Calculated properties

TiReSSe3 (P3m1) was studied in BEEF-vdW, where its formation energy equals -0.56 eV/atom.

Within optB88-vdW, tetragonal Pt-Au compound Pt₅Au (P4/mmm) is found to have a formation energy of 0.02 eV/atom.

Within SCAN, CoIrSb2Te2 (P21) (remark: doubtful: it includes the strain energy of another functional's geometry) is found to have a formation energy of -0.34 eV/atom.

Within r2SCAN, hexagonal ordered Ta₀.₅Nb₀.₅C (P6̄) is found to have a formation energy of -0.19 eV/atom.

orthorhombic PdRb₂Cl₂FBr (Amm2) was studied in r2SCAN, where its formation energy equals -1.77 eV/atom.

Within r2SCAN, ScTa2Al4 (I4/mmm) is found to have a formation energy of -0.40 eV/atom.

Within PBEsol, tetragonal lanthanum rhodium nickel phosphide LaRhNiP₂ (I4̄m2) is found to have a formation energy of -1.07 eV/atom.

monoclinic BiIn₂SbSe₄Te₂ (Cm) was studied in LDA (remark: doubtful: it includes the strain energy of another functional's geometry), where its formation energy equals -0.34 eV/atom.

orthorhombic ordered Ga₀.₇₅Al₀.₂₅P₀.₅Sb₀.₅ (Amm2) was studied in PET-OMat-S (machine-learned potential), where its formation energy equals -0.24 eV/atom.

trigonal hafnium tin carbide HfSn₂C₃ (P3m1) was studied in rev-vdW-DF2, where its formation energy equals 0.49 eV/atom.

Within LDA, orthorhombic Cd₂SiO₄ (Pbam) (remark: doubtful: it includes the strain energy of another functional's geometry) is found to have a formation energy of -2.02 eV/atom.

trigonal Zn₅HgS₃Se₃ (P3m1) was studied in r2SCAN, where its formation energy equals -0.78 eV/atom.

Ag2SnTeO6 (R3) was studied in MACE-MPA-0 (machine-learned potential), where its formation energy equals -1.06 eV/atom.

rhombohedral lithium calcium silver bromide LiCa₂AgBr₆ (R3) was studied in PBEsol, where its formation energy equals -1.71 eV/atom.

Within HSE06, orthorhombic cesium silver niobium selenide Cs₂AgNbSe₄ (Fddd) is found to have a formation energy of -1.10 eV/atom.

Within PET-OMAD-S (machine-learned potential), orthorhombic Ga₄ScZr₂HfSb₄ (Imm2) is found to have a formation energy of -0.49 eV/atom.

Within PBEsol, tetragonal Sn₄ZnSeTe₄ (I4mm) is found to have a formation energy of -0.26 eV/atom.

Within LDA, Al3NPSb (P3m1) is found to have a formation energy of -0.39 eV/atom.

Within HSE06, tetragonal Ti-Au compound TiAu₂ (P4/nmm) (remark: doubtful: it includes the strain energy of another functional's geometry) is found to have a formation energy of -0.28 eV/atom.

monoclinic ordered CdSe₀.₂₅S₀.₅Te₀.₂₅ (Cm) was studied in HSE06, where its formation energy equals -0.70 eV/atom.

tetragonal Co-Ag compound CoAg₅ (P4/mmm) was studied in HSE06, where its formation energy equals 0.07 eV/atom.

Within HSE06, Y2Au2In (Cmmm) is found to have a formation energy of -0.83 eV/atom.

Within PBEsol+D3, orthorhombic Al₂SSe₂ (Imm2) is found to have a formation energy of -0.97 eV/atom.

Within r2SCAN, Al2S2Se (Imm2) is found to have a formation energy of -1.16 eV/atom.